wurtzite InN in P63mc, interstitial Ru
functional: hybrid DFT (HSE06)
remark: an unsure finite-size correction; a lower state may be missing; less sure for a partly filled d or f shell; this method missed its lab check
ε(+3/+2) − Ev: 0.36 eV
Ec − ε(+3/+2): 0.32 eV

cubic BAs in F-43m, interstitial Mo
functional: G0W0 from r2SCAN + r2SCAN relaxation energies
remark: a lower state may be missing; less sure for a partly filled d or f shell; not converged with the cell's size; not checked against measurements
ε(+1/0) − Ev: 0.66 eV

rhombohedral LaAlO3 in R-3c, Sn on Al's site
functional: r2SCAN with HSE06 band edges + a hydrogenic model with r2SCAN's band mass
remark: r2SCAN misplaces the host's 4f levels; the host's gap may be too narrow; this method missed its lab check
ε(+1/0) − Ev: 5.30 eV
donor ionization energy (+1/0): 0.01 eV

hexagonal BN, Ce at the B position
functional: hybrid DFT (HSE06)
remark: less sure for a partly filled d or f shell; a charge may not be stable; the host's gap may be too narrow; not checked against measurements
ε(−1/−2) − Ev: 5.47 eV
Ec − ε(−1/−2): 0.05 eV

sinoite (Si2ON2), Nb at the Si position
functional: DD-RSH-CAM
remark: less sure for a partly filled d or f shell; the host's gap may be too wide; this method missed its lab check
ε(+1/0) − Ev: 3.98 eV
donor ionization energy (+1/0): 4.13 eV
acceptor ionization energy (0/−1): 5.58 eV
Ec − ε(0/−1): 2.53 eV
ε(−1/−2) − Ev: 7.15 eV
Ec − ε(−1/−2): 0.95 eV

hexagonal La2O3 in No. 164, vanadium at the La position
functional: r2SCAN with HSE06 band edges
remark: less sure for a partly filled d or f shell; r2SCAN misplaces the host's 4f levels; the host's gap may be too narrow; this method missed its lab check
ε(+2/+1) − Ev: 2.74 eV
Ec − ε(+2/+1): 2.54 eV
ε(+1/0) − Ev: 3.17 eV
donor ionization energy (+1/0): 2.12 eV
acceptor ionization energy (0/−1): 4.30 eV
Ec − ε(0/−1): 0.99 eV

ZrO2 in No. 29, P in an interstitial position
functional: r2SCAN with HSE06 band edges
remark: a lower state may be missing; the guest may have taken a host atom's site; the host's gap may be too narrow
ε(+1/−3) − Ev: 3.74 eV
Ec − ε(+1/−3): 1.76 eV

HfO2 in P42/nmc, N on O's site
functional: r2SCAN with HSE06 band edges
remark: the host's gap may be too narrow; this method missed its lab check
ε(+1/−1) − Ev: 2.25 eV
Ec − ε(+1/−1): 4.11 eV